Computed values

Compound, Symmetry, Theory, ΔE (1st peak − 1st inflection point) [eV]
MnO8P2Sn, P2_1/m, DFT (r2SCAN), 1.1
α-NaFeO2, R-3m, DFT (r2SCAN), 0.7